{"compound": "ligand-exchange equilibrium [Zr(C2O4)(OH)2(H2O)3] + C2H2O4 ⇌ [Zr(C2O4)2(H2O)4] + H2O in water", "system": "ligand, in any protonation state: oxalate", "method": "r²SCAN-D4/SMD//B3LYP-D4 with 12 explicit outer waters", "remark": "not checked against measurements, and ωB97M-V/SMD's mean absolute error on binding constants is 1.8 log units", "log10 of the equilibrium constant at 25 °C": 8.6}
{"compound": "binding of neutral NH2OH to [Ti(OH)4(H2O)2] in water yielding [Ti(NH2O)(OH)3(H2O)] and 2 H2O", "system": "ligand, in any protonation state: hydroxylamine", "method": "r²SCAN-D4/SMD//B3LYP-D4 with 12 explicit outer waters", "remark": "not checked against measurements, and ωB97M-V/SMD's mean absolute error on binding constants is 1.8 log units", "log10 of the equilibrium constant at 25 °C": 6.1}
{"compound": "ligand-exchange equilibrium [Hf(H3SiO4)(OH)3(H2O)2] + H4SiO4 ⇌ [Hf(H3SiO4)2(OH)2(H2O)2] + H2O in water", "system": "ligand, in any protonation state: silicate", "method": "ωB97M-V/SMD//B3LYP-D4 with no outer waters", "remark": "not checked against measurements, and ωB97M-V/SMD's mean absolute error on binding constants is 8.1 log units", "log10 of the equilibrium constant at 25 °C": 4.7, "standard Gibbs energy of reaction at 25 °C [kJ/mol]": -27.1}
{"compound": "aqueous-phase conversion of [AsO2(OH)2]⁻ to [AsO2(HO2)(OH)]⁻ by H2O2 with release of H2O", "system": "ligand, in any protonation state: peroxide", "method": "ωB97M-V/SMD//B3LYP-D4 with 12 explicit outer waters", "remark": "not checked against measurements, and ωB97M-V/SMD's mean absolute error on binding constants is 1.8 log units", "log10 of the equilibrium constant at 25 °C": -2.9, "standard Gibbs energy of reaction at 25 °C [kJ/mol]": 16.8}
{"compound": "the aqueous equilibrium [Sn(OH)4(H2O)2] + C2H4O2 ⇌ [Sn(C2H3O2)(OH)3(H2O)2] + H2O", "system": "ligand, in any protonation state: acetate", "method": "DLPNO-CCSD(T)/CBS//B3LYP-D4 plus ωB97M-V/SMD solvation with no outer waters", "remark": "not checked against measurements, and ωB97M-V/SMD's mean absolute error on binding constants is 8.1 log units", "log10 of the equilibrium constant at 25 °C": 1.8}
{"compound": "proton-assisted ligand exchange of aqueous [WO(OH)3(H2O)2] with Cl⁻ ([WO(OH)3(H2O)2] + Cl⁻ + H⁺ ⇌ [WOCl(OH)2(H2O)2] + H2O)", "method": "r²SCAN-D4/SMD//B3LYP-D4 with no outer waters and a literature proton hydration energy", "remark": "not checked against measurements, and ωB97M-V/SMD's mean absolute error on binding constants is 8.1 log units", "log10 of the equilibrium constant at 25 °C": 10.1}
{"compound": "aqueous-phase conversion of [Si(C2O4)(OH)3]⁻ to [Si(C2O4)2(OH)(H2O)]⁻ by C2H2O4 with release of H2O", "system": "ligand, in any protonation state: oxalate", "method": "DLPNO-CCSD(T)/CBS//B3LYP-D4 plus ωB97M-V/SMD solvation with no outer waters", "remark": "not checked against measurements, and ωB97M-V/SMD's mean absolute error on binding constants is 8.1 log units", "log10 of the equilibrium constant at 25 °C": 3.3}
{"compound": "aqueous equilibrium [NbO(OH)4(H2O)]⁻ + C2H5NO2 ⇌ [NbO(C2H4NO2)(OH)3]⁻ + 2 H2O", "system": "ligand, in any protonation state: glycinate", "method": "LC-ωPBE-D3(BJ)/SMD//B3LYP-D4 with no outer waters", "remark": "not checked against measurements, and ωB97M-V/SMD's mean absolute error on binding constants is 8.1 log units", "log10 of the equilibrium constant at 25 °C": 7.0}
{"compound": "proton-assisted ligand exchange of aqueous [VO2Cl(H2O)3] with Cl⁻ ([VO2Cl(H2O)3] + Cl⁻ + H⁺ ⇌ [VOCl2(OH)(H2O)2] + H2O)", "method": "LC-ωPBE-D3(BJ)/SMD//B3LYP-D4 with no outer waters and a literature proton hydration energy", "remark": "not checked against measurements, and ωB97M-V/SMD's mean absolute error on binding constants is 8.1 log units", "log10 of the equilibrium constant at 25 °C": 5.2}
{"compound": "ligand-exchange equilibrium [RuO(OH)4] + HF ⇌ [RuO2F(OH)(H2O)] + H2O in water", "method": "PBE0-D3(BJ)/SMD//B3LYP-D4 with no outer waters", "remark": "not checked against measurements, and ωB97M-V/SMD's mean absolute error on binding constants is 8.1 log units", "log10 of the equilibrium constant at 25 °C": -1.2}
{"compound": "the aqueous equilibrium [Ge(OH)4] + Cl⁻ + H⁺ ⇌ [GeCl(OH)3] + H2O", "method": "ωB97M-V/C-PCM//B3LYP-D4 with no outer waters and a literature proton hydration energy", "remark": "not checked against measurements, and ωB97M-V/SMD's mean absolute error on binding constants is 8.1 log units", "log10 of the equilibrium constant at 25 °C": -1.3}
{"compound": "ligand-exchange equilibrium [ZrF(OH)3(H2O)2] + HF ⇌ [ZrF2(OH)2(H2O)2] + H2O in water", "method": "ωB97M-V/C-PCM//B3LYP-D4 with no outer waters", "remark": "not checked against measurements, and ωB97M-V/SMD's mean absolute error on binding constants is 8.1 log units", "log10 of the equilibrium constant at 25 °C": 11.5}
{"compound": "complexation reaction [WO(C2O4)(OH)2(H2O)] + C2H2O4 → [WO2(C2HO4)(C2H2O4)(OH)(H2O)] in water", "system": "ligand, in any protonation state: oxalate", "method": "ωB97M-V/SMD//B3LYP-D4 with no outer waters", "remark": "not checked against measurements, and ωB97M-V/SMD's mean absolute error on binding constants is 8.1 log units", "log10 of the equilibrium constant at 25 °C": -7.3, "standard Gibbs energy of reaction at 25 °C [kJ/mol]": 41.7}
{"compound": "the aqueous equilibrium [HfF4(OH)2]²⁻ + HF ⇌ [HfF5(OH)]²⁻ + H2O", "method": "LC-ωPBE-D3(BJ)/SMD//B3LYP-D4 with no outer waters", "remark": "not checked against measurements, and ωB97M-V/SMD's mean absolute error on binding constants is 8.1 log units", "log10 of the equilibrium constant at 25 °C": 12.1}
{"compound": "reaction of [MoO2(O2)2]²⁻ with H2O2 in water to give [MoO(O2)3]²⁻ and H2O", "system": "ligand, in any protonation state: peroxide", "method": "ωB97M-V/SMD//B3LYP-D4 with no outer waters", "remark": "not checked against measurements, and ωB97M-V/SMD's mean absolute error on binding constants is 8.1 log units", "log10 of the equilibrium constant at 25 °C": 1.7, "standard Gibbs energy of reaction at 25 °C [kJ/mol]": -9.5}
{"compound": "proton-assisted ligand exchange of aqueous [TiCl(OH)3(H2O)2] with Cl⁻ ([TiCl(OH)3(H2O)2] + Cl⁻ + H⁺ ⇌ [TiOCl2(H2O)3] + H2O)", "method": "ωB97M-V/SMD//B3LYP-D4 with 12 explicit outer waters", "remark": "not checked against measurements, and ωB97M-V/SMD's mean absolute error on binding constants is 1.8 log units", "log10 of the equilibrium constant at 25 °C": 2.5, "standard Gibbs energy of reaction at 25 °C [kJ/mol]": -14.5}